{"formula": "YZr5N4", "sg": "C2/m", "case": "(401) surface", "xc": "r2SCAN meta-GGA", "electron work function [eV]": 3.4}
{"formula": "YSi3O", "sg": "P-3m1, No. 164", "xc": "r2SCAN meta-GGA", "mean atomic volume [Å³/atom]": 18}